Computed values

We ran r2SCAN on r2SCAN+rVV10 geometries on a surface Al atom (bonded to 6 Ru and Al, and to O of the adsorbate; 0.1 Å above the adsorbate-free surface's top heavy atom; one of 2 alike) beside intact adsorbed Si(OEt)4 on clean RuAl(110) (surface coverage 1.00 nm⁻²) (remark: at best metastable, as a reacted form is lower) and found that its ground-state partial charge on Al from Bader analysis is 1.99 e and its Bader charge of Al with the core hole (hole charge included) is 0.78 e.
We ran r2SCAN on the aluminum–hydrogen complex (Al$_{Si}$–H$_{i}$) in β-Si$_{3}$N$_{4}$ (charge 0, atom: Al with 4 N at 1.80 to 1.92 Å, part of the defect) and found that its ground-state q$_{Bader}$(Al) is 2.42 e.